Crystal & Space group & Case & Functional & Result \\
\hline
AuSnSb2 & Cmmm, #65 & - & DFT (LDA) & mean density of states in a window of roughly ±0.2 eV centred on EF 0.470 states/eV per atom; average vF 9.143 10⁵ m/s \\
Ag9Cu & C2/m, #12 & (110) surface, 11.2 Å thin film & DFT-PBEsol & mean density of states in a window of roughly ±0.2 eV centred on EF 0.309 states/eV per atom \\
Fe2Pd8Au & - & (001)-cut slab, thickness t ≈ 12 Å (ordered-cell indices) & HSE12s & mean density of states in a window of roughly ±0.2 eV centred on EF 0.289 states/eV per atom; DOS spin polarization near EF -38.82 %; maximum atom-resolved spin moment 4.010 μ_B \\
ordered LaP0.8As0.2 & - & (001)-cut slab, around 11 Å thick, {110} surface in the parent cubic setting, substitutional Ce on the outermost La sites & DFT-HSE06 & mean density of states in a window of roughly ±0.2 eV centred on EF 0.225 states/eV per atom; DOS spin polarization near EF 13.01 %; maximum atom-resolved spin moment 0.978 μ_B \\
NbCrGaC & P6_3mc, #186 & - & DFT-HSE06 & mean density of states in a window of roughly ±0.2 eV centred on EF 0.393 states/eV per atom \\
ZrIrSi & Pnma, #62 & (100) surface, 9.8 Å thin film & DFT-HSE06 & mean density of states in a window of roughly ±0.2 eV centred on EF 0.316 states/eV per atom \\
Ca4Mg3 & R-3, #148 & (11-20) surface, 14.9 Å thin film & DFT-r2SCAN & mean density of states in a window of roughly ±0.2 eV centred on EF 0.924 states/eV per atom \\
CuGePSe & R3m, #160 & (11-20) surface, 17.3 Å thin film & r2SCAN+SOC & mean density of states in a window of roughly ±0.2 eV centred on EF 0.133 states/eV per atom \\